First-principles data

AlPd8 (I4/mmm, no. 139) by DFT (r2SCAN) -> shear modulus 48 GPa, Young's modulus 133 GPa
Ta11CaSi24 (C2, no. 5) by DFT (r2SCAN) -> shear modulus 141 GPa, Young's modulus 336 GPa
Al2Mn3B2 (Cmmm, no. 65) by DFT (r2SCAN) -> shear modulus 99 GPa, Young's modulus 232 GPa
CrInMgSe4 (Imma, no. 74) by DFT (r2SCAN) -> shear modulus 26 GPa, Young's modulus 69 GPa
Zr5Sc3N8 (R-3m, no. 166) by DFT (r2SCAN) -> shear modulus 173 GPa, Young's modulus 420 GPa
In8AgAs7S32 (P1, no. 1) by r²SCAN+rVV10 -> shear modulus 11 GPa, Young's modulus 28 GPa
CuHfGe (P-62m, no. 189) by DFT (r2SCAN) -> shear modulus 71 GPa, Young's modulus 183 GPa
LiKSi2O5 (P21, no. 4) by r²SCAN+rVV10 -> shear modulus 37 GPa, Young's modulus 88 GPa
Mn24PbSi7O32F16 (Cm, no. 8) by r²SCAN+U -> shear modulus 40 GPa, Young's modulus 106 GPa
In2CuY (Cmcm, no. 63) by r²SCAN+rVV10 -> shear modulus 42 GPa, Young's modulus 108 GPa
Fe16Hf6Si7 (Fm-3m, no. 225) by DFT (r2SCAN) -> shear modulus 69 GPa, Young's modulus 182 GPa
rock-salt calcium monosulfide (Fm-3m, no. 225) by DFT (r2SCAN) -> shear modulus 43 GPa, Young's modulus 105 GPa